formula & symmetry & system & theory & ¹³C hyperfine A-tensor eigenvalue closest to zero [MHz] & intermediate-magnitude principal value of the ¹³C hyperfine tensor [MHz] & ¹³C hyperfine principal value Azz (largest in magnitude) [MHz] & core contribution to A_iso(¹³C) [MHz] \\
\hline
4H-SiC & P6_3mc & Zn_Si defect, 4H polytype, charge 0, spin 1, on the hexagonal site of Si, about Cs symmetry, nucleus: C with 3 Si at 1.84 to 1.87 Å and 1 Zn at 2.08 Å, 3.36 Å from the atom with the most spin, mean of 2 alike & HSE & 0.82 & 3.63 & 54.4 & -21.5 \\